Calculations on Ga2V3Nb (C2/m) with r2SCAN meta-GGA yield a volume-normalised absorption cross-section of a small spherical particle in water over 400–700 nm of 11 μm²/μm³ and a volume-normalised absorption cross-section of a small spherical particle in water over 700–1350 nm of 4.1 μm²/μm³.
Calculations on Be12V (I4/mmm) with r2SCAN meta-GGA yield a volume-normalised absorption cross-section of a small spherical particle in water over 400–700 nm of 14 μm²/μm³ and a volume-normalised absorption cross-section of a small spherical particle in water over 700–1350 nm of 6.1 μm²/μm³.
With r2SCAN+rVV10, we obtain for La5AsS5 (C2/m) a volume-normalised absorption cross-section of a small spherical particle in water over 400–700 nm of 6.8 μm²/μm³ and a volume-normalised absorption cross-section of a small spherical particle in water over 700–1350 nm of 21 μm²/μm³.
Calculations on Cu10LaSr (Pmmm) with r2SCAN meta-GGA yield a volume-normalised absorption cross-section of a small spherical particle in water over 400–700 nm of 26 μm²/μm³ and a volume-normalised absorption cross-section of a small spherical particle in water over 700–1350 nm of 3.9 μm²/μm³.
Calculations on Ga5AuY (P4/mmm) with r2SCAN meta-GGA yield a volume-normalised absorption cross-section of a small spherical particle in water over 400–700 nm of 12 μm²/μm³ and a volume-normalised absorption cross-section of a small spherical particle in water over 700–1350 nm of 3.6 μm²/μm³.
With r2SCAN meta-GGA, we obtain for Bi2Au2Pd (C2/m) a volume-normalised absorption cross-section of a small spherical particle in water over 400–700 nm of 14 μm²/μm³ and a volume-normalised absorption cross-section of a small spherical particle in water over 700–1350 nm of 3.2 μm²/μm³.
With r2SCAN meta-GGA, we obtain for Ga2AgPtSr (P4/nmm) a volume-normalised absorption cross-section of a small spherical particle in water over 400–700 nm of 27 μm²/μm³ and a volume-normalised absorption cross-section of a small spherical particle in water over 700–1350 nm of 5.0 μm²/μm³.
Calculations on Pd2RhMg8 (C2/m) with r2SCAN meta-GGA yield a volume-normalised absorption cross-section of a small spherical particle in water over 400–700 nm of 22 μm²/μm³ and a volume-normalised absorption cross-section of a small spherical particle in water over 700–1350 nm of 3.1 μm²/μm³.
With r2SCAN meta-GGA, we obtain for Sn3Ag2Ca (Immm) a volume-normalised absorption cross-section of a small spherical particle in water over 400–700 nm of 16 μm²/μm³ and a volume-normalised absorption cross-section of a small spherical particle in water over 700–1350 nm of 3.0 μm²/μm³.
Calculations on ZnCo (Pmma) with r2SCAN meta-GGA yield a volume-normalised absorption cross-section of a small spherical particle in water over 400–700 nm of 16 μm²/μm³ and a volume-normalised absorption cross-section of a small spherical particle in water over 700–1350 nm of 3.9 μm²/μm³.
With r2SCAN meta-GGA, we obtain for IrNbSi (Pnma) a volume-normalised absorption cross-section of a small spherical particle in water over 400–700 nm of 10 μm²/μm³ and a volume-normalised absorption cross-section of a small spherical particle in water over 700–1350 nm of 3.0 μm²/μm³.
Calculations on BiAu2CaSb (P21/m) with r2SCAN+rVV10 yield a volume-normalised absorption cross-section of a small spherical particle in water over 400–700 nm of 14 μm²/μm³ and a volume-normalised absorption cross-section of a small spherical particle in water over 700–1350 nm of 4.1 μm²/μm³.